DFT results

Compound & Case & Method & Remark & Result \\
\hline
thermal ALD of Mo on Mo(110) using MoO₂Br₂ and Al(CH₃)₃ & doses: 10 Pa for 2 s then 100 Pa for 10 s, with 5 s purges & a mean-field microkinetic model on RPBE//rev-vdW-DF2 (worse than guessing on published processes) & this model missed its lab check; saturation is unsure, as dense layers rebuild the surface; no growth of Mo; that may be false, as this functional puts deposition too far uphill & net GPC (Mo, 100 °C) 0.00 atoms/nm²; net GPC (Mo, 200 °C) 0.00 atoms/nm² \\
thermally activated (plasma-free) ALD of MoSi₂ on tetragonal MoSi₂(112) with Si termination, half-cycles in the order MoO₂Br₂, SiH₄ & doses: 10 Pa for 2 s then 100 Pa for 10 s, with 5 s purges & a mean-field microkinetic model on optB88-vdW//rev-vdW-DF2 (worse than guessing on published processes) & this model missed its lab check; some by-products' volatility is assumed; saturation is unsure, as dense layers rebuild the surface; no growth of MoSi2, with solid SiO2 favoured; that may be false, as this functional puts deposition too far uphill; not yet steady & net GPC (Mo, 200 °C) 0.00 atoms/nm²; net GPC (Si, 200 °C) 0.0057 atoms/nm² \\